DFT results

| Compound | Space group | Case | Method | Mean isomer shift δ with respect to InSb [mm/s] |
|---|---|---|---|---|
| LaSb3Se6 | P21/m | 121Sb Mössbauer spectrum | r2SCAN+rVV10 | -6.34 |